Calculated properties

HfPtSe$_4$ [#164] by r2SCAN meta-GGA -> density of states within about 0.4 eV of the Fermi level 0.084 states/eV per atom
LaNiZn [#189] by PET-OMat-S (machine-learned potential) -> volume 20.0 Å³/atom
α-quartz germanium(IV) oxide by HSE06@PBE -> calculated widest gap near the Fermi level 5.466 eV, calculated gap between filled and empty levels 5.466 eV [observed: band gap 6.6 eV (hexagonal, quartz type)]
hcp Ru [P63/mmc], (0001) surface, 12.7 Å film by DFT (PBE) -> work function 4.99 eV [observed: work function 5.52 eV (single crystal, (0001) face, photoemission)]
Mo$_2$CuAl$_5$ [#123], vanadium at the Mo position (next to 8 Al and 4 Cu), 12.5% V-doped by DFT (PBE) -> lattice constant a 3.772 Å, lattice constant c 8.288 Å, mean distance from the doped site to its 12 nearest neighbours 2.686 Å, change in volume per atom -0.318 %
CoNi4Al5 [P4/m] by vdW-DF-cx -> magnetic moment 0.00 μB/atom
TiNiGe$_2$ [#31], (100) surface plane, film thickness 7.7 Å by DFT (PBE) -> work function 4.28 eV
ordered In$_{0.25}$Al$_{0.75}$N [#156] by SCAN -> calculated widest gap near the Fermi level 1.665 eV, calculated gap between filled and empty levels 1.665 eV
WC-type niobium(III) nitride by DFT (PBEsol) -> density of states within about 0.4 eV of the Fermi level 0.133 states/eV per atom
marcasite-type ruthenium diarsenide [#58], Co$_\text{Ru}$, sublattice concentration 1/8 by DFT (PBE) (remark: doubtful) -> net spin moment of the cell 1 μB
ordered Mg$_{0.5}$Zn$_{0.5}$Al$_2$Se$_4$ [#216] by PBEsol+U -> mean electronic relative permittivity 7.482, long-wavelength refractive index (mean over directions) 2.735, birefringence (extraordinary less ordinary index) 0.000
ordered Hf$_{0.5}$Zr$_{0.5}$Se$_2$ [#12], two-dimensional structure, 2 ML by HSE06@PBE -> ionization potential 6.00 eV
ordered Zn$_{0.25}$Cd$_{0.75}$Te [#215] by bond-order (force field) -> energy of mixing from ZnTe and CdTe in the R3m structure 10.14 meV/atom
L12 PdAu3 [Pm-3m], (111) surface, 7.1 Å film by DFT (PBE) -> mean distance to the nearest neighbour 2.874 Å, distance between the film's outermost nuclei 4.764 Å, shortest distance between two atoms 2.856 Å
ordered CdS$_{0.5}$Se$_{0.375}$Te$_{0.125}$ [#6], neutral Te$_\text{Cd}$ (site 3 of 8), 32-site supercell by DFT (PBE) -> calculated gap between filled and empty levels 0.083 eV
ordered MoS$_{1.5}$Se$_{0.5}$ [#12], two-dimensional structure, 1L by PET-MAD-S 1.6+D3(BJ) (machine-learned potential) -> cleavage energy 0.44 J/m2
GeHfN$_2$O [#8] by DFT (PBEsol) -> volume 15.5 Å³/atom
NbW [Cmmm], (100) surface, 11.3 Å film by DFT (PBE) -> surface energy 3.32 J/m2
vacancy-ordered double perovskite rubidium hexabromostannate(IV) [#225], Cs$_\text{Rb}$, sublattice concentration 1/8 by optB88-vdW (remark: doubtful: it includes the strain energy of another functional's geometry) -> substitution energy -0.25 eV
SrCu$_2$O$_3$ [#65], (100) surface plane, film thickness 9.8 Å by r2SCAN meta-GGA -> density of states within about 0.2 eV of the Fermi level 0.531 states/eV per atom
zinc tin diarsenide (ZnSnAs$_2$) [#160], neutral As$_\text{Zn}$, 28-site supercell by r2SCAN meta-GGA -> density of states within about 0.4 eV of the Fermi level 0.190 states/eV per atom
molybdenum tetraphosphide (MoP$_4$) [#15], (001) surface plane, film thickness 8.2 Å by DFT (PBE) -> surface energy 0.98 J/m2
In$_2$GaSbAs$_2$ [#156], (11$\bar{2}$0) surface plane, film thickness 4.3 Å by PET-OMat-S (machine-learned potential) -> surface energy 0.30 J/m2
LiFeSTe [#156] by DFT (PBE) -> density of states within about 0.4 eV of the Fermi level 0.822 states/eV per atom